First-principles data

crystal; symmetry; system; method; computed E_gap [eV]
LiAlS2; R3m; (11-20) surface, 11.3 Å film; DFT-HSE06; 3.22
HfTiZr2O8; C222; -; DFT-PBEsol; 3.03
SnPtS4; Imma; (110) surface, 7.6 Å film; DFT (LDA); 0.47
magnesium tin oxide MgSnO₂; No. 11; (010) surface plane, film thickness 3.5 Å; HSE06+D3(BJ); 2.77
Li2TaNbO6; R-3; (11-20) surface, 7.7 Å film; PBE0@PBE; 5.40
hafnium vanadium selenide HfVSe₄; No. 12; 2D slab, 1-layer slab; DFT-PBE; 0.00
NaLuS2; R-3m; (11-20) surface, 7.6 Å film; DFT-HSE06; 3.56
BiCs₃SbBr₉; No. 156; -; HSE06@PBE; 2.75
scheelite-type ZrGeO₄ (001); -; film thickness 10.5 Å; HSE06@PBE; 5.76
LuScAl2O6; P-3m1; -; DFT-HSE06; 5.51
ordered GeS₁.₅Se₀.₅; No. 1; -; r²SCAN+D3(BJ); 2.46
indium gallium aluminum arsenide InGaAlAs₃; No. 8; (010) surface plane, film thickness 6.2 Å; HSE06@PBE; 1.07